Computed values

We ran HSE06 on Na_V in AlB2-type vanadium diboride (1 out of 8) (remark: doubtful: it includes the strain energy of another functional's geometry) and found that its substitution energy is 3.92 eV.